DFT results

Al2InP3 [P6322], -3.6% biaxial strain in the (10-10) plane; GFN1-xTB (tight binding); total energy per atom referenced to zero strain 14.48 meV/atom; average of the two in-plane principal stresses (tension taken as positive) -3.392 GPa
NiPtF6 [R-3], -1.5% biaxial strain in the (10-10) plane; SevenNet-0 (machine-learned potential); total energy per atom referenced to zero strain 1.325 meV/atom; average of the two in-plane principal stresses (tension taken as positive) -1.091 GPa